[DFT (r2SCAN)] C-type Y2O3, Hf_Y, charge -1, on the Y site with 6 O at 2.25 to 2.33 Å (remark: such values missed their lab check, which had only other elements): initial-state Y 3d core-level shift ΔEB with respect to the perfect crystal for the atom at 3.4 Å from the defect centre = -0.17 eV, initial-state Y 3d core-level binding energy shift relative to the defect-free crystal for an atom 3.5 Å from the defect center (4th highest value among 4 inequivalent site types at that distance) = -0.46 eV, Y 3d BE shift vs. the defect-free crystal in the initial-state approximation (single atom 3.5 Å from the defect centre, 3rd highest in value of 4 environments at this distance) = -0.39 eV, initial-state Y 3d core-level shift (ΔBE) from pristine bulk for one atom in the shell 3.5 Å from the defect center, ranked 2nd of the shell's 4 site classes by decreasing value = -0.28 eV, mean initial-state Y 3d core-level shift (ΔBE) from the perfect lattice for 2 atoms in the shell 3.5 Å from the defect center, highest in value of the shell's 4 environments = -0.15 eV, initial-state Y 3d core-level shift ΔEB with respect to the perfect crystal for the atom at 3.6 Å from the defect centre = -0.35 eV
[r2SCAN+rVV10 on rescaled r2SCAN geometries] Mo2C (Pbcn), N bound to the C vacancy, N next to 6 Mo, including the vacancy's formation, N taken from N2 gas, removed C referred to the pure element (remark: not checked against measurements): E_sol (no ZPE) = -0.54 eV, ΔE_sol (with r2SCAN ZPE correction) = -0.52 eV